Calculated properties

Calculations on barium fluoride (111)/thallium hexachloroplatinate (111) with r²SCAN+rVV10 yield a work of separation of 0.31 J/m², a shortest distance across of 2.63 Å and an interface dipole of -0.39 eV.
With r2SCAN, we obtain for indium phosphide (001) contacted by thulium an interface energy of -3.29 J/m².
Calculations on C2/m As2Te3(001) on I4/mmm BaO2(001) with r²SCAN+rVV10 yield a work of separation of 0.34 J/m², a shortest distance across of 3.00 Å and an interface dipole of 0.34 eV.
Calculations on TaRu(110)/HgCdO2(100) with r²SCAN+rVV10 with HSE06 band edges (remark: this method failed a lab check: a barrier's change between two metals on one substrate) yield an electron barrier of 0.15 eV and a hole barrier of 1.70 eV.
Calculations on tin(101)/TaVO5(010) with r²SCAN+rVV10 yield a shortest distance across of 2.13 Å and an interface dipole of -2.03 eV.
With r²SCAN+rVV10, we obtain for Re(0001) on TaB(111) (CrB structure) a work of separation of 5.07 J/m², a work of adhesion (at most twice the metal's surface energy) of 5.07 J/m², a contact angle of 54 degrees and a spacing of 1.80 Å.
Calculations on Ti3Ge(101)/BaTiSi3O9(11-20) with r²SCAN+rVV10 yield a shortest distance across of 2.05 Å.
With r2SCAN, we obtain for NbSi2 on CdTe(001) an interface energy of 1.42 J/m².
Calculations on Cl interstitial at the graded Si(110)/SiO2 interface (1.59×10¹⁴ per cm²) with r2SCAN (remark: energies inside the insulator are largely the cost of charging the slab; a lone dopant may differ; an idealized interface; this method failed its lab check) yield an energy relative to the main interface site (as an interstitial, in the interior of Si) of 2.90 eV, an energy relative to the main interface site (in place of O, in the interface) of 0.02 eV, an energy relative to the main interface site (as an interstitial, in the interface) of 0.00 eV, an energy relative to the main interface site (in place of O, in the interior of SiO2) of 1.44 eV and an energy relative to the main interface site (as an interstitial, in the interior of SiO2) of 1.89 eV.
With r²SCAN+rVV10, we obtain for triiron silicide (110)/CaAg(001) a work of separation of 2.29 J/m², a shortest distance across of 2.71 Å and a contact potential of 1.62 eV.
With HSE06, we obtain for Te in place of Si at the interface of SiO2 on Si(001), graded model (1.69×10¹⁴ per cm²) (remark: another sort of site lies lower; a lone dopant may differ; an idealized interface; this method failed its lab check) a segregation energy (from the interior of Si) of -0.88 eV and a potential step from the dopant (rise of SiO2's bands against Si's) of -0.11 eV.
With r2SCAN, we obtain for 4H-SiC(0001) contacted by tantalum carbide an interface energy of 1.92 J/m².
With r2SCAN, we obtain for zinc selenide (110) contacted by YRh5 an interface energy of -0.16 J/m².
With r²SCAN+rVV10 with HSE06 band edges, we obtain for gadolinium oxide (110) on aluminum antimonide (110) (remark: 4f levels left out) a valence offset (film less substrate) of -2.52 eV and a conduction offset (film less substrate) of 1.31 eV.
With r²SCAN+rVV10, we obtain for PtIn2(111)/magnesium titanate (0001) (remark: this method failed a lab check: work of separation) a work of separation of 0.76 J/m².
Calculations on AlInAs2(112) [zincblende (110)]/scandium vanadate (101) with r²SCAN+rVV10 yield a work of separation of 0.57 J/m², a shortest distance across of 1.85 Å and an interface dipole of 1.36 eV.
With r²SCAN+rVV10, we obtain for I-42m Zr3GeO8(001) on Fm-3m TiC(100) (remark: an idealized interface; this method failed its lab check) an inverse interface capacitance with frozen ions of 1.2 m²/F and an added equivalent oxide thickness with frozen ions of 0.4 Å.
Calculations on HfB2 on 4H-SiC(000-1) with r²SCAN with HSE06 band edges (remark: this method failed its lab check) yield an electron barrier of 0.24 eV and a hole barrier of 2.89 eV.
Calculations on I-42m Zr3GeO8(001) on Pbca HfO2(001) with r²SCAN+rVV10 yield a work of separation of 3.33 J/m², a shortest distance across of 2.11 Å and an interface dipole of -0.62 eV.
With r2SCAN, we obtain for N-terminated diamond(001) contacted by Pt3Sn an interface energy of 4.27 J/m².
With r²SCAN+rVV10 with HSE06 band edges, we obtain for SrPd2(110)/calcium monophosphide (10-10) (remark: this method failed a lab check: a barrier's change between two metals on one substrate) an electron barrier of 0.69 eV and a hole barrier of 0.34 eV.
With r2SCAN, we obtain for silicon(001) contacted by gadolinium monosilicide, with interfacial Sb an interface energy of 0.80 J/m².
Calculations on Pt(111) on TaN(110) (rock salt structure) with r²SCAN+rVV10 yield a spacing of 1.97 Å.
Calculations on holmium monosulfide (100)/potassium uranate (001) with r²SCAN+rVV10 yield a shortest distance across of 2.11 Å and an interface dipole of 0.33 eV.